[r2SCAN meta-GGA] Sc3HfSi8 (110) surface [Pmm2]: surface formation energy = 1.45 J/m²
[r2SCAN meta-GGA] Mn6N [C2/m]: K0 = 85 GPa
[r2SCAN meta-GGA] CaPtIn (010) surface [Pnma] (remark: on (010), with the saddle 0.86 eV below the gas): dissociative adsorption barrier of gas-phase H2O (r2SCAN) = 0.00 eV
[r2SCAN meta-GGA] Cu2GeTe2Se (13-3) surface [Cc]: surface formation energy = 0.35 J/m²